Crystal	Space group	System	Method	Remark	Result	expt.
ordered BaSnSe1.5Te1.5	P-6m2, hexagonal	at p = 2 GPa	LDA	doubtful	electronic DOS in a window of about ±0.2 eV centered on the Fermi energy 0.325 states/eV per atom	-
zinc-blende GaN	F-43m, cubic	biaxially strained by +0.8% in the (001) plane	HSE06@PBE	-	theoretical bandgap energy 2.91 eV	unstrained GaN (zincblende, F-43m): band gap = 3.3 eV (0 K, direct)